DFT results

## Hf0.5Zr0.5O2(100) thin-film capacitor (tetragonal P42/nmc polymorph) with Ti-terminated TiN(111) electrodes at zero bias (short circuit), 8 cation planes thick, ordered alloy, clamped to the polar phase's lattice, pseudocubic indices, fourfold axis in the plane along the polar phase's long axis, rock-salt TiN strained to fit the film, abrupt single-domain model
PBEsol on r2SCAN+rVV10 geometries results
remark: the same calculation in HSE06 missed its lab check
average electron Schottky barrier of the top and bottom interfaces: 0.47 eV
hole Schottky barrier φ_p (top and bottom interface average): 3.79 eV

## parallel-plate capacitor of wurtzite-type AlN(0001) with both Al(001) plates grounded, 8-cation-layer film, fcc Al electrodes strained to the film's lattice, monodomain, sharp interfaces
RPBE on r2SCAN+rVV10 geometries results
remark: the same calculation in HSE06 missed its lab check; an electrode reconstructed
φ_Bn at the interface where P points from the electrode into the film: 1.93 eV
n-type Schottky barrier with polarisation pointing towards the interface: 1.96 eV
hole barrier height for polarization directed away from the interface: 2.41 eV
hole injection barrier at the electrode to which the polarization points: 2.38 eV

## a shorted capacitor of wurtzite GaN (0001) between Mo(110) electrodes, 8 cation planes thick, bcc Mo strained to fit the film, abrupt single-domain model
RPBE on r2SCAN+rVV10 geometries results
remark: the same calculation in HSE06 missed its lab check; a band edge is near the Fermi level in r2SCAN+rVV10, so carriers may spill into the film; in GaN, electron barriers came out too high and hole barriers too low
φ_Bn at the interface where P points from the electrode into the film: 0.09 eV
n-type Schottky barrier with polarisation pointing towards the interface: 1.17 eV
hole barrier height for polarization directed away from the interface: 1.91 eV
hole injection barrier at the electrode to which the polarization points: 0.83 eV

## a shorted capacitor of polar (Pca21) Hf0.5Zr0.5O2 (001) between SrO-ended SrVO3(001) electrodes, 8 cation planes thick, ordered alloy, cubic perovskite SrVO3 strained to fit the film, abrupt single-domain model, polarization counted from cubic fluorite
PBEsol with a finer k-mesh on r2SCAN+rVV10 geometries results
remark: the same calculation in HSE06 missed its lab check; the electrode is strained by up to 6.8%; sensitive to spin
φ_Bn at the interface where P points from the electrode into the film: 1.46 eV
n-type Schottky barrier with polarisation pointing towards the interface: 1.83 eV
hole barrier height for polarization directed away from the interface: 2.59 eV
hole injection barrier at the electrode to which the polarization points: 2.22 eV

## a shorted capacitor of polar (Pca21) Hf0.5Zr0.5O2 (001) between Ni(001) electrodes, 8 cation planes thick, ordered alloy, fcc Ni strained to fit the film, abrupt single-domain model, polarization counted from cubic fluorite
PBEsol on r2SCAN+rVV10 geometries results
remark: the same calculation in HSE06 missed its lab check
φ_Bn at the interface where P points from the electrode into the film: 1.83 eV
n-type Schottky barrier with polarisation pointing towards the interface: 1.99 eV
hole barrier height for polarization directed away from the interface: 2.21 eV
hole injection barrier at the electrode to which the polarization points: 2.05 eV

## Mo/o-Hf0.5Zr0.5O2/Mo stack in short circuit ((001)-oriented Pca2_1 film, (110)-oriented metal), 8 cation planes, ordered cation sublattice, film's in-plane lattice imposed on bcc Mo, abrupt monodomain model, top interface with Y on all outermost cation sites and a deficit of 1/2 O per such site, P (from cubic fluorite) pointing away from the bottom interface
HSE06 band edges on the r2SCAN+rVV10 line-up results
remark: this method missed its lab check
φ_Bn at the interface where P points from the electrode into the film: 1.91 eV
n-type Schottky barrier with polarisation pointing towards the interface: 1.28 eV
hole barrier height for polarization directed away from the interface: 3.83 eV
hole injection barrier at the electrode to which the polarization points: 4.46 eV

## shorted thin-film capacitor of wurtzite-structured AlN(0001) with Si-terminated NiSi2(001) as top and bottom electrodes, abrupt single-domain model, 8 cation planes across the film, NiSi2 (Fm-3m fluorite) lattice-matched to the film by strain
PBEsol with a finer k-mesh on r2SCAN+rVV10 geometries results
remark: the same calculation in HSE06 missed its lab check; an electrode reconstructed
φ_Bn at the interface where P points from the electrode into the film: 1.21 eV
n-type Schottky barrier with polarisation pointing towards the interface: 1.91 eV
hole barrier height for polarization directed away from the interface: 3.03 eV
hole injection barrier at the electrode to which the polarization points: 2.34 eV

## short-circuited capacitor of orthorhombic Pca2_1 Hf0.5Zr0.5O2(001) with NbN(001) electrodes, 8 cation layers, ordered alloy, rock-salt NbN strained to match the film, abrupt interfaces, single domain, polarization referenced to cubic fluorite
HSE06 band edges on the r2SCAN+rVV10 line-up results
remark: this method missed its lab check; the electrode is strained by up to 6.6%; the film became distorted at an interface
φ_Bn at the interface where P points from the electrode into the film: 2.55 eV
n-type Schottky barrier with polarisation pointing towards the interface: 1.73 eV
hole barrier height for polarization directed away from the interface: 3.21 eV
hole injection barrier at the electrode to which the polarization points: 4.02 eV

## short-circuited LaNiO3/BaTiO3/LaNiO3 (001) capacitor with a tetragonal P4mm film and NiO2-terminated electrodes, 17-cation-layer film, BaO termination, LaNiO3 (cubic perovskite) strained to the film lattice, abrupt monodomain model
PBEsol with a finer k-mesh on r2SCAN+rVV10 geometries results
remark: the same calculation in HSE06 missed its lab check; sensitive to spin; a band edge is near the Fermi level in r2SCAN+rVV10, so carriers may spill into the film
φ_Bn at the interface where P points from the electrode into the film: 1.68 eV
n-type Schottky barrier with polarisation pointing towards the interface: 1.11 eV
hole barrier height for polarization directed away from the interface: 0.13 eV
hole injection barrier at the electrode to which the polarization points: 0.69 eV

## shorted thin-film capacitor of wurtzite-structured Al0.67Sc0.33N(0001) with Al-terminated RhAl(001) as top and bottom electrodes, 8-cation-layer monodomain film, minority cations ordered in zigzag chains, sharp interfaces, CsCl-structure RhAl electrodes strained to the film lattice
PBEsol on r2SCAN+rVV10 geometries results
remark: the same calculation in HSE06 missed its lab check; the electrode is strained by up to 5.3%; a band edge may be pinned at the Fermi level
φ_Bn at the interface where P points from the electrode into the film: 0.24 eV
n-type Schottky barrier with polarisation pointing towards the interface: 1.24 eV
hole barrier height for polarization directed away from the interface: 2.71 eV
hole injection barrier at the electrode to which the polarization points: 1.70 eV

## parallel-plate capacitor of wurtzite-type Al0.67Sc0.33N(0001) with both Al(111) plates grounded, 8 cation planes thick, ordered alloy with zigzag chains of the rarer cation, fcc Al strained to fit the film, abrupt single-domain model, with 1/3 N added for each outermost cation at its top interface, polarized toward the top interface
TASK on r2SCAN+rVV10 geometries results
remark: the same calculation in HSE06 missed its lab check; an electrode reconstructed
φ_Bn at the interface where P points from the electrode into the film: 1.14 eV
n-type Schottky barrier with polarisation pointing towards the interface: 1.16 eV
hole barrier height for polarization directed away from the interface: 2.80 eV
hole injection barrier at the electrode to which the polarization points: 2.79 eV

## a shorted capacitor of polar (Pca21) ZrO2 (001) between SrO-ended SrVO3(001) electrodes, 8 cation planes thick, cubic perovskite SrVO3 strained to fit the film, abrupt single-domain model, polarization counted from cubic fluorite
PBEsol with a finer k-mesh on r2SCAN+rVV10 geometries results
remark: the same calculation in HSE06 missed its lab check; the electrode is strained by up to 6.3%; sensitive to spin
φ_Bn at the interface where P points from the electrode into the film: 1.35 eV
n-type Schottky barrier with polarisation pointing towards the interface: 1.58 eV
hole barrier height for polarization directed away from the interface: 2.49 eV
hole injection barrier at the electrode to which the polarization points: 2.26 eV

## short-circuited capacitor of orthorhombic Pca2_1 HfO2(001) with TaN(001) electrodes, abrupt monodomain MFM stack, ferroelectric of 8 cation layers, rs-TaN strained to its lattice, P with respect to cubic fluorite
LDA on r2SCAN+rVV10 geometries results
remark: the same calculation in HSE06 missed its lab check; the electrode is strained by up to 6.4%; an electrode reconstructed
φ_Bn at the interface where P points from the electrode into the film: 1.52 eV
n-type Schottky barrier with polarisation pointing towards the interface: 0.84 eV
hole barrier height for polarization directed away from the interface: 2.74 eV
hole injection barrier at the electrode to which the polarization points: 3.42 eV

## shorted thin-film capacitor of wurtzite-structured Al0.67Sc0.33N(0001) with Ti-terminated TiN(111) as top and bottom electrodes, film thickness 12 cation planes, less abundant cation ordered in zigzag chains, rock-salt-structured TiN strained in-plane to match the film, atomically sharp interfaces, single-domain state
LDA on r2SCAN+rVV10 geometries results
remark: the same calculation in HSE06 missed its lab check; the electrode is strained by up to 5.6%
φ_Bn at the interface where P points from the electrode into the film: 0.49 eV
n-type Schottky barrier with polarisation pointing towards the interface: 1.42 eV
hole barrier height for polarization directed away from the interface: 2.34 eV
hole injection barrier at the electrode to which the polarization points: 1.41 eV

## VN(111)/Pca2_1-HfO2(111)/VN(111) junction in short circuit with N termination of both electrodes, abrupt monodomain MFM stack, ferroelectric of 6 cation layers, rs-VN strained to its lattice, P with respect to cubic fluorite
LDA on r2SCAN+rVV10 geometries results
remark: the same calculation in HSE06 missed its lab check; the electrode is strained by up to 7.3%; an electrode reconstructed; sensitive to the k-mesh; sensitive to spin
φ_Bn at the interface where P points from the electrode into the film: 1.36 eV
n-type Schottky barrier with polarisation pointing towards the interface: 1.55 eV
hole barrier height for polarization directed away from the interface: 2.93 eV
hole injection barrier at the electrode to which the polarization points: 2.74 eV

## parallel-plate capacitor of wurtzite-type Al0.67Sc0.33N(0001) with both Pt(111) plates grounded, t_FE = 12 cation layers, ordered alloy (minority-cation zigzag chains), Pt (fcc) strained to the FE, abrupt interfaces, single domain
PBEsol with a finer k-mesh on r2SCAN+rVV10 geometries results
remark: the same calculation in HSE06 missed its lab check
φ_Bn at the interface where P points from the electrode into the film: 1.53 eV
n-type Schottky barrier with polarisation pointing towards the interface: 1.84 eV
hole barrier height for polarization directed away from the interface: 1.31 eV
hole injection barrier at the electrode to which the polarization points: 1.00 eV

## shorted thin-film capacitor of wurtzite-structured GaN(0001) with O-terminated IrO2(101) as top and bottom electrodes, 8-cation-layer single-domain film, rutile-type IrO2 coherently strained to it
HSE06 band edges on the r2SCAN+rVV10 line-up results
remark: this method missed its lab check; the electrode is strained by up to 5.6%; an interface reacted; in GaN, electron barriers came out too high and hole barriers too low
φ_Bn at the interface where P points from the electrode into the film: 1.19 eV
n-type Schottky barrier with polarisation pointing towards the interface: 1.83 eV
hole barrier height for polarization directed away from the interface: 2.07 eV
hole injection barrier at the electrode to which the polarization points: 1.43 eV

## short-circuited V(001)/PbTiO3(001)/V(001) capacitor with a tetragonal P4mm film, 16 cation planes thick, ending in TiO2 below and PbO above, bcc V strained to fit the film, abrupt single-domain model, polarized away from the top interface
r2SCAN+rVV10 results
remark: the same calculation in HSE06 missed its lab check; the electrode is strained by up to 7.9%; sensitive to the k-mesh; carriers spilled into the film in r2SCAN+rVV10, so barriers and fields reflect a pinned band edge, not the interface
φ_Bn at the interface where P points from the electrode into the film: 0.00 eV
n-type Schottky barrier with polarisation pointing towards the interface: -0.27 eV
hole barrier height for polarization directed away from the interface: 2.01 eV
hole injection barrier at the electrode to which the polarization points: 2.28 eV

## a shorted capacitor of polar (Pca21) Hf0.5Zr0.5O2 (001) between W(110) electrodes, 10 cation planes thick, ordered alloy, bcc W strained to fit the film, abrupt single-domain model, polarization counted from cubic fluorite
LDA on r2SCAN+rVV10 geometries results
remark: the same calculation in HSE06 missed its lab check
φ_Bn at the interface where P points from the electrode into the film: 1.25 eV
n-type Schottky barrier with polarisation pointing towards the interface: 1.57 eV
hole barrier height for polarization directed away from the interface: 2.74 eV
hole injection barrier at the electrode to which the polarization points: 2.42 eV

## short-circuited Pt(001)/PbTiO3(001)/Pt(001) capacitor with a tetragonal P4mm film, 13 cation planes thick, ending in PbO, fcc Pt strained to fit the film, abrupt single-domain model
HSE06 band edges on the r2SCAN+rVV10 line-up results
remark: this method missed its lab check
φ_Bn at the interface where P points from the electrode into the film: 1.73 eV
n-type Schottky barrier with polarisation pointing towards the interface: 1.39 eV
hole barrier height for polarization directed away from the interface: 1.20 eV
hole injection barrier at the electrode to which the polarization points: 1.55 eV

## a shorted capacitor of wurtzite AlN (0001) between Ni(110) electrodes, 8 cation planes thick, fcc Ni strained to fit the film, abrupt single-domain model
PBEsol with a finer k-mesh on r2SCAN+rVV10 geometries results
remark: the same calculation in HSE06 missed its lab check
φ_Bn at the interface where P points from the electrode into the film: 2.86 eV
n-type Schottky barrier with polarisation pointing towards the interface: 2.33 eV
hole barrier height for polarization directed away from the interface: 1.34 eV
hole injection barrier at the electrode to which the polarization points: 1.87 eV

## wurtzite-phase GaN (0001) layer between two grounded Co (0001) contacts, 8 cation planes thick, hcp Co strained to fit the film, abrupt single-domain model
r2SCAN+rVV10 results
remark: the same calculation in HSE06 missed its lab check; an electrode reconstructed; in GaN, electron barriers came out too high and hole barriers too low
φ_Bn at the interface where P points from the electrode into the film: 0.74 eV
n-type Schottky barrier with polarisation pointing towards the interface: 1.32 eV
hole barrier height for polarization directed away from the interface: 1.56 eV
hole injection barrier at the electrode to which the polarization points: 0.98 eV

## TiN(001)/P4mm-PbTiO3(001)/TiN(001) capacitor under short-circuit boundary conditions, 17 cation planes thick, ending in PbO, rock-salt TiN strained to fit the film, abrupt single-domain model
r2SCAN+rVV10 results
remark: the same calculation in HSE06 missed its lab check; the electrode is strained by up to 8.1%; carriers spilled into the film in r2SCAN+rVV10, so barriers and fields reflect a pinned band edge, not the interface
φ_Bn at the interface where P points from the electrode into the film: -0.11 eV
n-type Schottky barrier with polarisation pointing towards the interface: -0.05 eV
hole barrier height for polarization directed away from the interface: 2.15 eV
hole injection barrier at the electrode to which the polarization points: 2.09 eV

## short-circuited TiB2(0001)/Al0.67Sc0.33N(0001)/TiB2(0001) capacitor with a wurtzite film and Ti-terminated electrodes, 8-cation-layer monodomain film, minority cations ordered in zigzag chains, sharp interfaces, AlB2-structure TiB2 electrodes strained to the film lattice
PBEsol with a finer k-mesh on r2SCAN+rVV10 geometries results
remark: the same calculation in HSE06 missed its lab check; the electrode is strained by up to 6.8%; sensitive to spin
φ_Bn at the interface where P points from the electrode into the film: 0.41 eV
n-type Schottky barrier with polarisation pointing towards the interface: 1.44 eV
hole barrier height for polarization directed away from the interface: 2.53 eV
hole injection barrier at the electrode to which the polarization points: 1.50 eV